First-principles data

cubic RuSi [Pm-3m], aluminum impurity atoms dissolved, chemical potentials bounded by the elemental phases or spontaneous vacancy formation, competing compounds not considered by PBEsol on r2SCAN geometries (remark: the same calculation in r2SCAN missed its lab check; may not be converged with the cell's size; this route is in doubt) → Q (V_Ru mechanism, equilibrium, Ru-rich, from the most stable site) 8.99 eV, Q (V_Ru mechanism, equilibrium, Si-rich, from the most stable site) 6.23 eV